- A-lanthanum oxide, Hᵢ-Si_{La} associate, charge +1, spin 1/2, about C1 symmetry, nucleus: La with 7 O at 2.34 to 2.80 Å, 3.85 Å from the atom with the most spin: HSE06 (remark: hardly checked against measurements for such a metal; this charge is never the stable one; probably depends on the cell's size; the orbital term is left out, and may be large; the isotropic part lacks core polarization) principal ¹³⁹La hyperfine coupling of smallest magnitude 23.2 MHz, intermediate-magnitude principal value of the ¹³⁹La hyperfine tensor 24.2 MHz, principal ¹³⁹La hyperfine coupling of largest magnitude 24.4 MHz
- hafnon (hafnium silicate), La_{Hf} defect, charge 0, spin 1/2, about C1 symmetry, nucleus: La with 8 O at 2.30 to 2.48 Å, part of the defect, 4.85 Å from the atom with the most spin: HSE06 (remark: the defect's images may have set the spin's place; the isotropic part lacks core polarization) principal ¹³⁹La hyperfine coupling of smallest magnitude 4.19 MHz, intermediate-magnitude principal value of the ¹³⁹La hyperfine tensor 4.24 MHz, principal ¹³⁹La hyperfine coupling of largest magnitude 28.2 MHz
- α-Al2O3 (R-3c), La on Al's site next to interstitial O, charge +1, spin 1/2, about C1 symmetry, nucleus: La with 11 O at 2.12 to 3.04 Å, part of the defect, 2.56 Å from the atom with the most spin: HSE06 (remark: the isotropic part lacks core polarization) principal ¹³⁹La hyperfine coupling of smallest magnitude -20.4 MHz, intermediate-magnitude principal value of the ¹³⁹La hyperfine tensor -21.3 MHz, principal ¹³⁹La hyperfine coupling of largest magnitude -24.3 MHz